DFT results

| Crystal | Symmetry | System | Functional | Remark | Result |
|---|---|---|---|---|---|
| ordered Zr₀.₅Ti₀.₅CoNi₆ | I4/mmm, no. 139 | - | r²SCAN | - | volume 11 Å³/atom |
| Hf₆FeNi | Fmmm, no. 69 | - | GGA-PBEsol | - | a-axis length 6.299 Å; cell length b 6.300 Å; c-axis lattice parameter 14.60 Å; calculated density 13.59 g/cm^3; average nearest-neighbor distance 2.797 Å; average distance from Hf to its 4 nearest neighbors 2.826 Å |
| La5Se4S | I4/mmm | - | HISS | - | computed bandgap energy 0.0 eV |
| (100) Cu₂PS₄ surface | I4̄2m, no. 121 | thickness t = 13.3 Å | r²SCAN+D3(BJ) | - | mean density of states in a window of roughly ±0.2 eV centred on E_F 0.865 states/eV per atom |
| MnNi6Sb | P-6m2 | - | SevenNet-l3i5 (machine-learned potential) | not the ground state | VRH shear modulus G 48.65 GPa; Hill-averaged Young's modulus 133.8 GPa; C11 255.8 GPa; C12 154.2 GPa; C13 131.7 GPa; C33 260.1 GPa |
| (001) CaAlF₆ surface | Fm3̄m, no. 225 | thickness t = 8.1 Å | GGA-PBEsol | - | mean density of states in a window of roughly ±0.2 eV centred on E_F 1.696 states/eV per atom |
| (100) ordered Hf₀.₅Zr₀.₅AsS surface | Imm2, no. 44 | thickness t = 5.3 Å | GGA-PBEsol | - | E_surf 1.3 J m⁻² |
| (100) tetragonal Sr₂FeReO₆ surface | - | thickness t = 5.5 Å | GGA-PBEsol | - | mean density of states in a window of roughly ±0.2 eV centred on E_F 0.295 states/eV per atom; spin polarization around the Fermi energy -96.70 %; largest on-site spin moment 2.825 μB |
| Nb₂AlW₁₂ | I4/m, no. 87 | - | PBEsol+DMFT | - | max. long-lived d moment (PM state) 0.032 μB; maximum equal-time d-shell moment 1.696 μB; mass enhancement m*/m 1.011 |
| LaCu₂Ga₃ | P6/mmm, no. 191 | tin dopant on a gallium site, substituted fraction x = 1/18 | PET-MAD-S 1.6 (machine-learned potential) | - | substitution energy E_sub 0.6 eV |
| LiTaCoGa | F4̄3m, no. 216 | - | HISS | - | computed bandgap energy 1.7 eV |
| MgZn₆O₇ | R3m, no. 160 | - | GGA-PBEsol | - | compression modulus 141 GPa |
| PdZnF6 | R-3 | (11-20) surface, 5.0 Å film | HSE | - | computed direct gap E_g,dir 3.700 eV |
| NiAs-type CoSb | P63/mmc | - | PBEsol+DMFT | - | max. long-lived d moment (PM state) 0.144 μB; maximum equal-time d-shell moment 1.354 μB; mass enhancement m*/m 1.354 |
| (100) PbTe₃ surface | P4/nmm, no. 129 | thickness t = 11.2 Å | HSE12 | - | mean density of states in a window of roughly ±0.2 eV centred on E_F 0.218 states/eV per atom |
| Cu2GeS2Te | Imm2 | (100) surface, 7.8 Å film | HSE | doubtful: it includes the strain energy of another functional's geometry | E_surf 0.3 J m⁻² |
| LaY₂RhPd₂Sn₃ | Amm2, no. 38 | - | r²SCAN | - | E_form -1.0 eV/atom |
| MnCoFe2Pd6Ni6 | I4mm | - | PET-OMat-S (machine-learned potential) | - | VRH shear modulus G 73.62 GPa; Hill-averaged Young's modulus 184.8 GPa; largest normal-mode wavenumber at the simulation cell's Brillouin-zone center 254.3 cm⁻¹; E_mix (ref. MnFePd₃Ni₃ and CoFePd₃Ni₃, both P4mm) -0.491 meV per atom; Poisson's ratio from the Hill-averaged bulk and shear moduli 0.256; v_L (polycrystal) 4.784 km/s |
| (110) Ag₄Cu surface | P4/mmm, no. 123 | thickness t = 6.1 Å | r²SCAN | - | E_surf 1.1 J m⁻² |
| Zr₂TaTe₆ | C2/m, no. 12 | ultrathin sheet, 2L | MS1 | - | E_vac − E_F 4.7 eV |
| W2MoVO8 | Cmm2 | - | GGA-PBEsol | - | E_form -2.1 eV/atom |
| Y2Au | Pnma | (001) surface, 13.3 Å film | HSE | - | E_vac − E_F 2.7 eV |
| HfTaNbC₃ | P4mm, no. 99 | neutral carbon-site vacancy (next to 1 Hf, 4 Nb and 1 Ta), supercell of 48 atoms | HSE | - | mean density of states in a window of roughly ±0.4 eV centred on E_F 0.245 states/eV per atom |
| (100) TiTa surface | Cmmm, no. 65 | thickness t = 6.9 Å | HSE | doubtful: the cells may differ in a second way, such as a distortion that only some of them made, so their differences needn't come from the stated change | mean density of states in a window of roughly ±0.2 eV centred on E_F 1.338 states/eV per atom |
| Ge | I4/mmm, no. 139 | - | AM05 | - | mean density of states in a window of roughly ±0.4 eV centred on E_F 0.443 states/eV per atom |
| YGaAl6N8 | P-42m | Ca substituting for Y, 1 in 4 | GGA-PBEsol | - | net spin magnetization integrated over the cell 1 μB; largest on-site spin moment 0.116 μB |
| (112̄0) CaPtGa surface | P6̄m2, no. 187 | thickness t = 10.7 Å | r²SCAN+SOC | - | mean density of states in a window of roughly ±0.2 eV centred on E_F 0.531 states/eV per atom |
| β-BaV₂P₄O₁₄ | - | sulfur dopant on an oxygen site (site 5 of 7), substituted fraction x = 1/28 | HSE | - | computed gap between the highest occupied and lowest unoccupied levels 2.850 eV; net spin magnetization integrated over the cell 8 μB; largest on-site spin moment 1.649 μB |
| (101̄0) PtNi₃ surface | R3̄m, no. 166 | thickness t = 6.8 Å | BEEF-vdW | doubtful: it includes the strain energy of another functional's geometry | E_surf 1.9 J m⁻² |
| Pt3Au | Pmmm | (110) surface, 6.9 Å film | r²SCAN | - | E_vac − E_F 5.6 eV |
| YNiF₅ | C2/c, no. 15 | - | PET-OMat-S (machine-learned potential) | not the ground state | volume 15 Å³/atom |
| ZrNi₂Ga | - | (110)-oriented slab, thickness ~8 Å, Ge replacing the outermost Ga atoms | MVS | - | computed bandgap energy 0.0 eV |